{"formula": "Pt migration along the hcp Ru (11-21)[1-100] symmetric tilt GB", "xc": "r2SCAN", "remark": "this method missed its lab check", "sum of migration energy along [1-100] and any defect formation energy [eV]": 3.26, "sum of migration energy along [11-2-6] and any defect formation energy [eV]": 3.26, "change in diffusion activation energy from bulk to boundary (direction of lowest activation energy) [eV]": -1.77, "segregation-corrected activation energy difference, Qgb + E_seg − Q_bulk (easiest direction) [eV]": -1.92}